Calculated properties

1. orthorhombic AlCu2LaNi2 [Cmmm], (100) surface plane, NM calculation: r2SCAN surface energy σ 1.40 J/m2
2. orthorhombic strontium iodide [Pbca], (011) surface plane: r2SCAN surface energy σ 0.21 J/m2
3. tetragonal Au2O4Sr [I41/a], (121) surface plane: r2SCAN (remark: may be polar) surface energy σ 1.35 J/m2
4. hexagonal LaSm3 [P63/mmc], (10-10) surface plane: r2SCAN surface energy σ 0.87 J/m2
5. tetragonal As2BeGe [I-42d], (101) surface plane: r2SCAN surface energy σ 0.97 J/m2
6. monoclinic ordered Mg1.5Cd0.5Au3 [P21/m], (113) surface plane: r2SCAN surface energy σ 0.90 J/m2
7. cubic AlAuV6 [Pm-3], (201) surface plane: r2SCAN surface energy σ 2.41 J/m2
8. rhombohedral Ca2Mg7 [R-3m], (0001) surface plane: r2SCAN surface energy σ 0.64 J/m2
9. monoclinic Ga11La6O28Ta [C2], (11-1) surface plane: r2SCAN (remark: perhaps lowered by a distortion) surface energy σ 1.25 J/m2
10. rhombohedral ordered Hf0.75Ti0.25N [R-3m], (01-18) surface plane: r2SCAN surface energy σ 1.59 J/m2
11. hexagonal Ti2Zr [P6/mmm], (11-21) surface plane: r2SCAN+rVV10 surface energy σ 2.28 J/m2
12. HfSn15H64 [P1], (11-1) surface: r2SCAN+rVV10 surface energy σ 0.08 J/m2
13. Sr2Ag2Al [Fdd2], (110) surface: r2SCAN surface energy σ 0.66 J/m2
14. SrAuGa [P213], (110) surface: r2SCAN+rVV10 surface energy σ 0.99 J/m2
15. monoclinic C5Sc8 [C2/m], (100) surface plane: r2SCAN+rVV10 surface energy σ 1.49 J/m2
16. ZrBe8Sn7As12P4 [P1], (2-10) surface: r2SCAN (remark: may be polar) surface energy σ 0.90 J/m2